Relaxed structures from a DFT study of the reaction NH2* + HCOOH → O2CH* + NH3 (surface group's replacement) on GaN(10-10), with one NH2 on each top Ga and one H on each top N

They can include metastable forms, forms that only their symmetry keeps from distorting, and reference structures, such as a clean host or a free molecule. Many lattices were held, and may come from another functional. Learned potentials proposed many of the starting structures, and made any amorphous part.

A slab (1 C, 48 Ga, 38 H, 60 N and 2 O atoms), relaxed in r2SCAN+rVV10 with the first 72 atoms held:
149
Lattice="10.8451 0 0 -4.9375 9.0948 0 0 0 30" pbc="T T F"
H 2.153 0.94 6
H 4.947 2.454 6.001
H 7.739 3.969 6
H -0.313 5.485 6.001
H 2.476 7.003 6
H 5.271 8.517 6.001
H 4.32 0.944 6.148
H 7.113 2.458 6.148
H -0.94 3.975 6.149
H 1.854 5.49 6.149
H 4.644 7.007 6.148
H -3.407 8.523 6.148
N 1.445 0.383 6.471
N 4.237 1.899 6.471
N 7.03 3.414 6.471
N -1.023 4.93 6.472
N 1.769 6.446 6.472
N 4.561 7.962 6.471
H 8.385 1.216 7.479
H 0.332 2.733 7.479
H 3.125 4.248 7.479
H 5.918 5.764 7.479
H -2.135 7.279 7.479
H 0.656 8.796 7.479
Ga 1.394 0.711 8.309
Ga 4.186 2.227 8.309
Ga 6.979 3.743 8.309
Ga -1.074 5.258 8.309
Ga 1.718 6.775 8.31
Ga 4.51 8.29 8.309
N 8.537 0.934 8.448
N 0.484 2.45 8.448
N 3.276 3.966 8.448
N 6.068 5.481 8.448
N -1.985 6.997 8.448
N 0.807 8.513 8.448
Ga 6.809 0.778 9.312
N 3.084 0.95 9.274
Ga -1.244 2.294 9.312
N 5.876 2.466 9.274
Ga 1.548 3.81 9.312
N 8.668 3.982 9.274
Ga 4.341 5.326 9.312
N 0.615 5.498 9.275
Ga -3.712 6.841 9.312
N 3.407 7.013 9.274
Ga -0.92 8.357 9.312
N 6.199 8.529 9.274
N 7.122 0.198 11.127
Ga 2.79 1.514 11.105
N -0.93 1.714 11.127
Ga 5.582 3.03 11.106
N 1.862 3.23 11.127
Ga 8.374 4.546 11.106
N 4.654 4.745 11.127
Ga 0.321 6.062 11.106
N -3.399 6.261 11.127
Ga 3.113 7.577 11.106
N -0.607 7.777 11.128
Ga 5.905 9.093 11.105
Ga 5.421 0.001 12.048
N 1.697 0.198 12.031
Ga 8.213 1.517 12.047
N 4.489 1.714 12.031
Ga 0.16 3.033 12.048
N 7.282 3.229 12.032
Ga 2.952 4.549 12.048
N -0.771 4.745 12.031
Ga 5.745 6.064 12.048
N 2.021 6.261 12.031
Ga -2.309 7.58 12.048
N 4.813 7.777 12.031
Ga 1.396 0.757 13.865
N 8.517 0.955 13.885
Ga 4.182 2.275 13.865
N 0.462 2.469 13.881
Ga 6.981 3.788 13.864
N 3.25 3.987 13.878
Ga -1.07 5.307 13.866
N 6.05 5.503 13.878
Ga 1.716 6.822 13.869
N -2.003 7.02 13.881
Ga 4.511 8.337 13.868
N 0.785 8.533 13.881
Ga 6.815 0.747 14.804
N 3.093 0.954 14.791
Ga -1.232 2.27 14.806
N 5.889 2.464 14.779
Ga 1.549 3.792 14.808
N -2.161 3.983 14.784
Ga 4.343 5.311 14.795
N 0.625 5.509 14.797
Ga -3.705 6.824 14.804
N 3.416 7.026 14.793
Ga -0.913 8.335 14.813
N -4.634 8.54 14.795
Ga 2.764 1.534 16.609
Ga 5.557 3.062 16.585
N 1.834 3.222 16.633
Ga -2.469 4.58 16.6
N 4.636 4.747 16.615
Ga 0.314 6.08 16.63
N -3.401 6.268 16.63
Ga 3.117 7.579 16.63
N -0.604 7.787 16.649
Ga 5.905 9.092 16.626
N 7.114 0.189 16.655
N 9.907 1.699 16.657
N 1.721 0.165 17.508
Ga 8.196 1.527 17.52
N 4.487 1.715 17.472
N 7.283 3.227 17.461
N -0.754 4.711 17.493
N 2.037 6.23 17.488
N 4.839 7.741 17.492
Ga 5.41 0 17.606
Ga 0.163 3.001 17.623
Ga 2.96 4.499 17.594
Ga 5.757 6.008 17.594
Ga -2.289 7.533 17.613
H 4.328 2.094 18.413
H 7.096 3.625 18.394
H -0.978 5.139 18.409
H 1.554 0.526 18.454
H 1.974 6.52 18.469
H 4.714 7.998 18.485
N 3.282 3.897 19.348
N 6.112 5.291 19.304
N -1.868 6.776 19.281
N 0.507 2.348 19.362
N 8.209 1.168 19.459
N 0.781 8.96 19.465
H 2.583 3.202 19.61
H 5.33 4.692 19.579
H 7.232 0.812 19.66
H -0.03 1.542 19.667
H 8.866 0.422 19.792
H -2.656 6.352 19.759
H 1.191 8.108 19.841
H -1.373 7.372 19.933
H 4.923 0.123 20.04
H 8.386 2.013 19.996
H 3.182 4.669 20.007
H 6.164 6.015 20.015
H 0.456 3.032 20.11
O 3.022 7.031 20.158
O 4.892 8.259 20.383
C 4.078 7.356 20.741
H 4.346 6.801 21.667

A slab (1 C, 48 Ga, 38 H, 60 N and 2 O atoms), relaxed in r2SCAN+rVV10 with the first 72 atoms held:
149
Lattice="10.8451 0 0 -4.9375 9.0948 0 0 0 30" pbc="T T F"
H 2.153 0.94 6
H 4.947 2.454 6.001
H 7.739 3.969 6
H -0.313 5.485 6.001
H 2.476 7.003 6
H 5.271 8.517 6.001
H 4.32 0.944 6.148
H 7.113 2.458 6.148
H -0.94 3.975 6.149
H 1.854 5.49 6.149
H 4.644 7.007 6.148
H -3.407 8.523 6.148
N 1.445 0.383 6.471
N 4.237 1.899 6.471
N 7.03 3.414 6.471
N -1.023 4.93 6.472
N 1.769 6.446 6.472
N 4.561 7.962 6.471
H 8.385 1.216 7.479
H 0.332 2.733 7.479
H 3.125 4.248 7.479
H 5.918 5.764 7.479
H -2.135 7.279 7.479
H 0.656 8.796 7.479
Ga 1.394 0.711 8.309
Ga 4.186 2.227 8.309
Ga 6.979 3.743 8.309
Ga -1.074 5.258 8.309
Ga 1.718 6.775 8.31
Ga 4.51 8.29 8.309
N 8.537 0.934 8.448
N 0.484 2.45 8.448
N 3.276 3.966 8.448
N 6.068 5.481 8.448
N -1.985 6.997 8.448
N 0.807 8.513 8.448
Ga 6.809 0.778 9.312
N 3.084 0.95 9.274
Ga -1.244 2.294 9.312
N 5.876 2.466 9.274
Ga 1.548 3.81 9.312
N 8.668 3.982 9.274
Ga 4.341 5.326 9.312
N 0.615 5.498 9.275
Ga -3.712 6.841 9.312
N 3.407 7.013 9.274
Ga -0.92 8.357 9.312
N 6.199 8.529 9.274
N 7.122 0.198 11.127
Ga 2.79 1.514 11.105
N -0.93 1.714 11.127
Ga 5.582 3.03 11.106
N 1.862 3.23 11.127
Ga 8.374 4.546 11.106
N 4.654 4.745 11.127
Ga 0.321 6.062 11.106
N -3.399 6.261 11.127
Ga 3.113 7.577 11.106
N -0.607 7.777 11.128
Ga 5.905 9.093 11.105
Ga 5.421 0.001 12.048
N 1.697 0.198 12.031
Ga 8.213 1.517 12.047
N 4.489 1.714 12.031
Ga 0.16 3.033 12.048
N 7.282 3.229 12.032
Ga 2.952 4.549 12.048
N -0.771 4.745 12.031
Ga 5.745 6.064 12.048
N 2.021 6.261 12.031
Ga -2.309 7.58 12.048
N 4.813 7.777 12.031
Ga 1.395 0.758 13.863
N 8.518 0.955 13.887
Ga 4.186 2.275 13.867
N 0.464 2.472 13.881
Ga 6.981 3.788 13.869
N 3.255 3.986 13.878
Ga -1.077 5.303 13.87
N 6.051 5.502 13.878
Ga 1.713 6.821 13.864
N -2.006 7.017 13.878
Ga 4.513 8.335 13.866
N 0.785 8.534 13.883
Ga 6.813 0.753 14.804
N 3.092 0.957 14.785
Ga -1.232 2.278 14.803
N 5.889 2.468 14.792
Ga 1.556 3.792 14.807
N 8.676 3.986 14.807
Ga 4.352 5.3 14.803
N 0.624 5.505 14.792
Ga 7.142 6.818 14.81
N 3.416 7.014 14.778
Ga -0.92 8.336 14.806
N -4.631 8.536 14.788
Ga 0.003 0.014 16.61
Ga 2.776 1.532 16.607
N -0.922 1.717 16.65
Ga 5.57 3.043 16.617
N 1.853 3.23 16.634
Ga 8.361 4.572 16.636
N 4.654 4.741 16.632
Ga 0.304 6.089 16.613
N 7.438 6.262 16.639
Ga 3.112 7.576 16.599
N -0.622 7.783 16.632
N 7.119 0.182 16.654
N 4.831 7.757 17.447
N 1.712 0.183 17.499
Ga 8.22 1.497 17.506
N 4.498 1.681 17.473
N 7.297 3.194 17.502
N -0.759 4.736 17.498
N 2.042 6.227 17.482
Ga 0.178 3.024 17.611
Ga 2.975 4.501 17.599
Ga 5.751 6.04 17.6
Ga -2.301 7.546 17.62
Ga 0.482 9.054 17.612
H 1.532 0.552 18.44
H 4.33 2.041 18.418
H -0.948 5.116 18.437
H 1.872 6.565 18.433
H 4.598 8.007 18.416
H 7.086 3.364 18.497
N 3.278 3.877 19.35
O 8.558 1.284 19.382
N 0.5 2.464 19.388
N 6.042 5.726 19.424
N -1.974 6.904 19.358
N 0.705 8.622 19.423
H -2.834 6.422 19.648
H -0.345 2.021 19.735
H 2.526 3.279 19.681
H 5.939 4.755 19.704
H 0.096 7.86 19.71
H 1.649 8.353 19.68
H 0.623 3.272 19.995
H 3.41 4.622 20.028
H 5.427 6.282 20.012
H -1.847 7.651 20.037
O 3.687 8.219 20.037
C 8.675 0.333 20.247
H 5.894 1.59 20.215
N 5.972 2.609 20.286
H 5.015 2.966 20.305
H 6.402 2.813 21.183
H 8.84 0.711 21.273

A slab (1 C, 48 Ga, 38 H, 60 N and 2 O atoms), relaxed in r2SCAN+rVV10 with the first 72 atoms held:
149
Lattice="10.8451 0 0 -4.9375 9.0948 0 0 0 30" pbc="T T F"
H 2.153 0.94 6
H 4.947 2.454 6.001
H 7.739 3.969 6
H -0.313 5.485 6.001
H 2.476 7.003 6
H 5.271 8.517 6.001
H 4.32 0.944 6.148
H 7.113 2.458 6.148
H -0.94 3.975 6.149
H 1.854 5.49 6.149
H 4.644 7.007 6.148
H -3.407 8.523 6.148
N 1.445 0.383 6.471
N 4.237 1.899 6.471
N 7.03 3.414 6.471
N -1.023 4.93 6.472
N 1.769 6.446 6.472
N 4.561 7.962 6.471
H 8.385 1.216 7.479
H 0.332 2.733 7.479
H 3.125 4.248 7.479
H 5.918 5.764 7.479
H -2.135 7.279 7.479
H 0.656 8.796 7.479
Ga 1.394 0.711 8.309
Ga 4.186 2.227 8.309
Ga 6.979 3.743 8.309
Ga -1.074 5.258 8.309
Ga 1.718 6.775 8.31
Ga 4.51 8.29 8.309
N 8.537 0.934 8.448
N 0.484 2.45 8.448
N 3.276 3.966 8.448
N 6.068 5.481 8.448
N -1.985 6.997 8.448
N 0.807 8.513 8.448
Ga 6.809 0.778 9.312
N 3.084 0.95 9.274
Ga -1.244 2.294 9.312
N 5.876 2.466 9.274
Ga 1.548 3.81 9.312
N 8.668 3.982 9.274
Ga 4.341 5.326 9.312
N 0.615 5.498 9.275
Ga -3.712 6.841 9.312
N 3.407 7.013 9.274
Ga -0.92 8.357 9.312
N 6.199 8.529 9.274
N 7.122 0.198 11.127
Ga 2.79 1.514 11.105
N -0.93 1.714 11.127
Ga 5.582 3.03 11.106
N 1.862 3.23 11.127
Ga 8.374 4.546 11.106
N 4.654 4.745 11.127
Ga 0.321 6.062 11.106
N -3.399 6.261 11.127
Ga 3.113 7.577 11.106
N -0.607 7.777 11.128
Ga 5.905 9.093 11.105
Ga 5.421 0.001 12.048
N 1.697 0.198 12.031
Ga 8.213 1.517 12.047
N 4.489 1.714 12.031
Ga 0.16 3.033 12.048
N 7.282 3.229 12.032
Ga 2.952 4.549 12.048
N -0.771 4.745 12.031
Ga 5.745 6.064 12.048
N 2.021 6.261 12.031
Ga -2.309 7.58 12.048
N 4.813 7.777 12.031
Ga 1.398 0.756 13.866
N 8.517 0.954 13.875
Ga 4.182 2.277 13.867
N 0.469 2.472 13.876
Ga 6.976 3.792 13.867
N 3.253 3.989 13.882
Ga -1.073 5.308 13.869
N 6.047 5.505 13.884
Ga 1.714 6.82 13.868
N -2.004 7.02 13.882
Ga 4.511 8.334 13.865
N 0.783 8.531 13.877
Ga 6.809 0.757 14.787
N 3.095 0.955 14.796
Ga -1.234 2.281 14.783
N 5.884 2.473 14.793
Ga 1.553 3.791 14.812
N 8.676 3.99 14.793
Ga 4.348 5.303 14.811
N 0.623 5.506 14.803
Ga -3.7 6.818 14.814
N 3.418 7.018 14.789
Ga -0.912 8.334 14.817
N -4.632 8.532 14.787
Ga -0.002 0.019 16.602
N 7.109 0.196 16.617
Ga 2.789 1.535 16.619
N -0.927 1.715 16.61
Ga 5.561 3.047 16.619
N 1.856 3.227 16.64
Ga -2.474 4.565 16.623
N 4.643 4.743 16.644
Ga 0.309 6.086 16.633
N -3.397 6.261 16.65
Ga 3.097 7.592 16.607
N -0.612 7.785 16.648
N 1.711 0.177 17.495
Ga 8.221 1.5 17.478
N 4.503 1.693 17.506
N 7.293 3.198 17.48
N -0.749 4.713 17.492
N 2.035 6.245 17.498
N 4.828 7.763 17.466
Ga 0.18 2.996 17.599
Ga 2.961 4.514 17.619
Ga 5.752 6.021 17.604
Ga -2.295 7.548 17.63
Ga 0.494 9.067 17.625
H 1.486 0.501 18.44
H 4.288 2.073 18.44
H 1.882 6.604 18.447
H 7.181 3.444 18.471
H -0.947 4.945 18.471
H 4.686 7.995 18.45
N 8.465 1.035 19.38
N 0.335 2.306 19.358
N 3.26 3.868 19.358
N 5.774 5.713 19.447
N -1.893 7.179 19.419
N 0.966 8.533 19.375
H 8.044 0.133 19.619
H 9.464 1.099 19.624
H 1.294 2.288 19.695
H 5.928 4.753 19.742
H 0.213 7.917 19.696
H 3.93 4.472 19.836
H -1.996 6.227 19.767
H 7.949 1.78 19.927
H 2.415 3.916 19.92
H 6.503 6.255 19.905
H 5.874 0.229 20.019
H -0.184 2.915 19.993
O -1.89 4.166 20.138
H -2.295 7.809 20.104
O 7.095 3.019 20.632
C 7.953 3.917 20.85
H 7.792 4.55 21.751

A slab (1 C, 48 Ga, 38 H, 60 N and 2 O atoms), relaxed in r2SCAN+rVV10 with the first 72 atoms held:
149
Lattice="10.8451 0 0 -4.9375 9.0948 0 0 0 30" pbc="T T F"
H 2.153 0.94 6
H 4.947 2.454 6.001
H 7.739 3.969 6
H -0.313 5.485 6.001
H 2.476 7.003 6
H 5.271 8.517 6.001
H 4.32 0.944 6.148
H 7.113 2.458 6.148
H -0.94 3.975 6.149
H 1.854 5.49 6.149
H 4.644 7.007 6.148
H -3.407 8.523 6.148
N 1.445 0.383 6.471
N 4.237 1.899 6.471
N 7.03 3.414 6.471
N -1.023 4.93 6.472
N 1.769 6.446 6.472
N 4.561 7.962 6.471
H 8.385 1.216 7.479
H 0.332 2.733 7.479
H 3.125 4.248 7.479
H 5.918 5.764 7.479
H -2.135 7.279 7.479
H 0.656 8.796 7.479
Ga 1.394 0.711 8.309
Ga 4.186 2.227 8.309
Ga 6.979 3.743 8.309
Ga -1.074 5.258 8.309
Ga 1.718 6.775 8.31
Ga 4.51 8.29 8.309
N 8.537 0.934 8.448
N 0.484 2.45 8.448
N 3.276 3.966 8.448
N 6.068 5.481 8.448
N -1.985 6.997 8.448
N 0.807 8.513 8.448
Ga 6.809 0.778 9.312
N 3.084 0.95 9.274
Ga -1.244 2.294 9.312
N 5.876 2.466 9.274
Ga 1.548 3.81 9.312
N 8.668 3.982 9.274
Ga 4.341 5.326 9.312
N 0.615 5.498 9.275
Ga -3.712 6.841 9.312
N 3.407 7.013 9.274
Ga -0.92 8.357 9.312
N 6.199 8.529 9.274
N 7.122 0.198 11.127
Ga 2.79 1.514 11.105
N -0.93 1.714 11.127
Ga 5.582 3.03 11.106
N 1.862 3.23 11.127
Ga 8.374 4.546 11.106
N 4.654 4.745 11.127
Ga 0.321 6.062 11.106
N -3.399 6.261 11.127
Ga 3.113 7.577 11.106
N -0.607 7.777 11.128
Ga 5.905 9.093 11.105
Ga 5.421 0.001 12.048
N 1.697 0.198 12.031
Ga 8.213 1.517 12.047
N 4.489 1.714 12.031
Ga 0.16 3.033 12.048
N 7.282 3.229 12.032
Ga 2.952 4.549 12.048
N -0.771 4.745 12.031
Ga 5.745 6.064 12.048
N 2.021 6.261 12.031
Ga -2.309 7.58 12.048
N 4.813 7.777 12.031
Ga 1.393 0.758 13.865
N 8.517 0.955 13.882
Ga 4.187 2.278 13.866
N 0.461 2.471 13.877
Ga 6.981 3.789 13.868
N 3.257 3.99 13.879
Ga -1.076 5.305 13.866
N 6.05 5.503 13.879
Ga 1.717 6.825 13.867
N -2.007 7.018 13.878
Ga 4.511 8.336 13.866
N 0.788 8.537 13.881
Ga 6.819 0.758 14.808
N 3.093 0.956 14.782
Ga 9.609 2.274 14.809
N 5.89 2.472 14.791
Ga 1.553 3.791 14.798
N -2.164 3.989 14.8
Ga 4.353 5.305 14.808
N 0.624 5.506 14.79
Ga 7.14 6.819 14.81
N 3.418 7.019 14.794
Ga -0.917 8.337 14.8
N 6.21 8.535 14.793
Ga 10.834 0.013 16.615
N 7.122 0.193 16.648
Ga 2.779 1.544 16.6
N 9.909 1.711 16.641
Ga 5.573 3.049 16.615
N 1.844 3.233 16.622
Ga 8.36 4.568 16.623
N 4.652 4.749 16.637
Ga 0.307 6.08 16.61
N 7.437 6.266 16.64
Ga 3.12 7.594 16.616
N -0.618 7.777 16.633
N 1.715 0.185 17.487
N 4.5 1.683 17.473
N 7.295 3.206 17.493
N -0.755 4.726 17.51
N 2.039 6.232 17.483
N 4.836 7.75 17.51
Ga 8.227 1.489 17.603
Ga 0.169 2.999 17.6
Ga 2.969 4.496 17.596
Ga 5.754 6.017 17.631
Ga -2.306 7.552 17.6
Ga 0.488 9.071 17.57
H 1.566 0.551 18.432
H 4.315 2.084 18.406
H 1.86 6.516 18.447
H 4.624 8.135 18.44
H 7.125 3.532 18.45
H -0.927 5.089 18.453
N 3.256 3.773 19.284
N 8.557 0.87 19.362
N 0.533 2.387 19.354
N 6.161 5.433 19.369
N -1.954 7.003 19.375
N 0.692 8.643 19.435
H 0.005 1.56 19.614
H 2.469 3.224 19.623
H -2.624 6.272 19.63
H 5.653 4.62 19.711
H 0 7.938 19.702
H 1.603 8.258 19.668
H 7.683 0.786 19.872
H 9.043 1.598 19.88
H 3.626 4.332 20.042
H 5.596 0.936 20.115
H 0.382 3.066 20.093
H 6.06 6.135 20.096
H -2.104 7.744 20.057
O 5.727 1.96 20.366
C 5.042 2.321 21.433
O 4.978 3.457 21.838
H 4.52 1.483 21.938

A slab (1 C, 48 Ga, 38 H, 60 N and 2 O atoms), relaxed in r2SCAN+rVV10 with the first 72 atoms held:
149
Lattice="10.8451 0 0 -4.9375 9.0948 0 0 0 30" pbc="T T F"
H 2.153 0.94 6
H 4.947 2.454 6.001
H 7.739 3.969 6
H -0.313 5.485 6.001
H 2.476 7.003 6
H 5.271 8.517 6.001
H 4.32 0.944 6.148
H 7.113 2.458 6.148
H -0.94 3.975 6.149
H 1.854 5.49 6.149
H 4.644 7.007 6.148
H -3.407 8.523 6.148
N 1.445 0.383 6.471
N 4.237 1.899 6.471
N 7.03 3.414 6.471
N -1.023 4.93 6.472
N 1.769 6.446 6.472
N 4.561 7.962 6.471
H 8.385 1.216 7.479
H 0.332 2.733 7.479
H 3.125 4.248 7.479
H 5.918 5.764 7.479
H -2.135 7.279 7.479
H 0.656 8.796 7.479
Ga 1.394 0.711 8.309
Ga 4.186 2.227 8.309
Ga 6.979 3.743 8.309
Ga -1.074 5.258 8.309
Ga 1.718 6.775 8.31
Ga 4.51 8.29 8.309
N 8.537 0.934 8.448
N 0.484 2.45 8.448
N 3.276 3.966 8.448
N 6.068 5.481 8.448
N -1.985 6.997 8.448
N 0.807 8.513 8.448
Ga 6.809 0.778 9.312
N 3.084 0.95 9.274
Ga -1.244 2.294 9.312
N 5.876 2.466 9.274
Ga 1.548 3.81 9.312
N 8.668 3.982 9.274
Ga 4.341 5.326 9.312
N 0.615 5.498 9.275
Ga -3.712 6.841 9.312
N 3.407 7.013 9.274
Ga -0.92 8.357 9.312
N 6.199 8.529 9.274
N 7.122 0.198 11.127
Ga 2.79 1.514 11.105
N -0.93 1.714 11.127
Ga 5.582 3.03 11.106
N 1.862 3.23 11.127
Ga 8.374 4.546 11.106
N 4.654 4.745 11.127
Ga 0.321 6.062 11.106
N -3.399 6.261 11.127
Ga 3.113 7.577 11.106
N -0.607 7.777 11.128
Ga 5.905 9.093 11.105
Ga 5.421 0.001 12.048
N 1.697 0.198 12.031
Ga 8.213 1.517 12.047
N 4.489 1.714 12.031
Ga 0.16 3.033 12.048
N 7.282 3.229 12.032
Ga 2.952 4.549 12.048
N -0.771 4.745 12.031
Ga 5.745 6.064 12.048
N 2.021 6.261 12.031
Ga -2.309 7.58 12.048
N 4.813 7.777 12.031
Ga 1.398 0.755 13.865
N 8.517 0.954 13.877
Ga 4.184 2.275 13.868
N 0.468 2.471 13.877
Ga 6.976 3.791 13.867
N 3.254 3.987 13.879
Ga -1.074 5.306 13.869
N 6.049 5.505 13.882
Ga 1.713 6.821 13.867
N -2.003 7.02 13.884
Ga 4.51 8.335 13.865
N 0.784 8.534 13.881
Ga 6.813 0.76 14.794
N 3.096 0.953 14.794
Ga -1.234 2.28 14.788
N 5.885 2.473 14.794
Ga 1.555 3.791 14.807
N 8.676 3.989 14.791
Ga 4.347 5.303 14.804
N 0.624 5.506 14.801
Ga -3.699 6.816 14.814
N 3.415 7.018 14.79
Ga -0.911 8.333 14.818
N 6.213 8.53 14.786
Ga -0.001 0.023 16.598
N 7.115 0.202 16.63
Ga 2.785 1.535 16.615
N -0.929 1.718 16.616
Ga 5.569 3.051 16.62
N 1.863 3.232 16.632
Ga -2.474 4.56 16.622
N 4.648 4.747 16.633
Ga 0.309 6.075 16.631
Ga 3.093 7.592 16.606
N -3.394 6.259 16.65
N -0.607 7.778 16.655
N 1.712 0.179 17.489
Ga 8.226 1.509 17.514
N 4.507 1.686 17.498
N 7.291 3.203 17.496
N -0.75 4.709 17.485
N 2.039 6.231 17.507
N 4.821 7.765 17.461
Ga 0.189 2.996 17.599
Ga 2.978 4.506 17.61
Ga 5.759 6.032 17.595
Ga -2.3 7.55 17.631
Ga 0.498 9.064 17.613
H 1.485 0.502 18.435
H 4.276 2.04 18.436
H 1.878 6.607 18.448
H 4.697 8.031 18.438
H 7.136 3.53 18.458
H -0.961 4.926 18.465
N 3.312 3.811 19.331
N 8.536 1.012 19.388
N 0.403 2.324 19.351
N 5.988 5.529 19.38
N -2.197 7.144 19.444
N 0.963 8.507 19.364
H 8.121 0.109 19.621
H 9.545 1.042 19.588
H 1.368 2.422 19.662
H 4.255 4.014 19.657
H 0.253 7.864 19.711
H 6.774 6.061 19.758
H -1.916 6.23 19.793
H 5.903 0.183 20.031
H 8.071 1.756 20.041
H -0.17 2.886 19.983
H 5.186 5.75 19.964
H 2.677 4.132 20.055
O -1.903 4.158 20.089
H -1.925 7.869 20.094
O 7.395 2.777 20.947
C 8.016 3.87 20.89
H 7.712 4.643 21.627

A slab (1 C, 48 Ga, 38 H, 60 N and 2 O atoms), relaxed in r2SCAN+rVV10 with the first 72 atoms held:
149
Lattice="10.8451 0 0 -4.9375 9.0948 0 0 0 30" pbc="T T F"
H 2.153 0.94 6
H 4.947 2.454 6.001
H 7.739 3.969 6
H -0.313 5.485 6.001
H 2.476 7.002 6
H 5.27 8.517 6.001
H 4.32 0.944 6.148
H 7.113 2.458 6.148
H -0.94 3.975 6.149
H 1.854 5.49 6.149
H 4.644 7.007 6.148
H -3.407 8.523 6.148
N 1.445 0.383 6.471
N 4.237 1.899 6.471
N 7.03 3.414 6.471
N -1.023 4.93 6.472
N 1.769 6.446 6.472
N 4.561 7.962 6.471
H 8.385 1.216 7.479
H 0.332 2.733 7.479
H 3.125 4.248 7.479
H 5.918 5.764 7.479
H -2.136 7.279 7.479
H 0.656 8.796 7.479
Ga 1.394 0.711 8.309
Ga 4.186 2.227 8.309
Ga 6.978 3.742 8.309
Ga -1.074 5.258 8.31
Ga 1.718 6.775 8.31
Ga 4.51 8.29 8.309
N 8.537 0.934 8.448
N 0.484 2.45 8.448
N 3.276 3.966 8.448
N 6.068 5.481 8.448
N -1.985 6.997 8.448
N 0.807 8.513 8.448
Ga 6.809 0.778 9.312
N 3.084 0.95 9.274
Ga -1.244 2.294 9.312
N 5.876 2.466 9.274
Ga 1.548 3.81 9.312
N 8.668 3.982 9.274
Ga 4.341 5.326 9.312
N 0.615 5.498 9.275
Ga -3.712 6.842 9.312
N 3.407 7.013 9.274
Ga -0.92 8.357 9.312
N 6.199 8.529 9.274
N 7.122 0.198 11.128
Ga 2.79 1.514 11.105
N -0.93 1.714 11.127
Ga 5.582 3.03 11.106
N 1.862 3.23 11.127
Ga 8.374 4.546 11.106
N 4.654 4.746 11.127
Ga 0.321 6.062 11.106
N -3.399 6.261 11.127
Ga 3.113 7.577 11.106
N -0.607 7.777 11.128
Ga 5.905 9.093 11.105
Ga 5.421 0.001 12.048
N 1.697 0.198 12.031
Ga 8.213 1.517 12.047
N 4.49 1.714 12.031
Ga 0.16 3.033 12.048
N 7.282 3.229 12.032
Ga 2.952 4.549 12.048
N -0.771 4.745 12.031
Ga 5.744 6.064 12.048
N 2.021 6.261 12.031
Ga -2.309 7.58 12.048
N 4.813 7.777 12.031
Ga 1.392 0.756 13.867
N 8.518 0.955 13.881
Ga 4.186 2.276 13.865
N 0.462 2.47 13.878
Ga 6.982 3.788 13.866
N 3.255 3.988 13.878
Ga -1.074 5.305 13.865
N 6.051 5.502 13.878
Ga 1.718 6.822 13.868
N -2.007 7.017 13.879
Ga 4.512 8.337 13.866
N 0.787 8.534 13.883
Ga 6.824 0.752 14.807
N 3.097 0.953 14.787
Ga 9.609 2.272 14.811
N 5.891 2.465 14.788
Ga 1.551 3.79 14.8
N -2.163 3.989 14.793
Ga 4.35 5.307 14.801
N 0.622 5.507 14.796
Ga 7.138 6.822 14.808
N 3.42 7.021 14.789
Ga -0.917 8.332 14.799
N 6.208 8.536 14.798
Ga 10.824 0.019 16.624
Ga 2.769 1.538 16.602
N 9.897 1.713 16.637
Ga 5.582 3.06 16.603
N 1.847 3.226 16.622
Ga 8.364 4.566 16.613
N 4.653 4.746 16.624
Ga 0.315 6.077 16.622
N -3.401 6.266 16.637
Ga 3.117 7.573 16.622
N -0.62 7.779 16.644
N 7.122 0.185 16.653
Ga 5.419 0 17.532
N 1.708 0.188 17.491
N 4.5 1.702 17.489
N 7.296 3.212 17.486
N -0.758 4.724 17.504
N 2.037 6.216 17.473
N 4.836 7.744 17.504
Ga 8.218 1.495 17.626
Ga 0.174 2.987 17.608
Ga 2.97 4.494 17.588
Ga 5.758 6.014 17.615
Ga -2.323 7.561 17.598
H 1.512 0.587 18.422
H 4.33 2.093 18.425
H 7.109 3.608 18.419
H -0.913 5.037 18.464
H 2.007 6.489 18.463
H 4.626 8.015 18.47
N 0.499 2.308 19.332
N 3.327 3.863 19.327
N 6.161 5.324 19.323
N 8.536 1.044 19.409
N -1.968 7.145 19.417
N 0.605 8.539 19.422
H -0.324 1.764 19.617
H 2.632 3.179 19.621
H 5.397 4.718 19.625
H -0.209 7.92 19.625
H 1.488 8.016 19.646
H 8.23 0.128 19.727
H -2.38 6.252 19.682
H 0.633 3.016 20.049
H 3.283 4.631 19.995
H 6.23 6.046 20.036
O 2.96 7.107 19.972
H -2.407 7.821 20.04
H 5.541 0.207 20.098
H 8.197 1.709 20.097
C 2.993 7.365 21.235
H 3.634 6.677 21.836
O 2.402 8.281 21.8
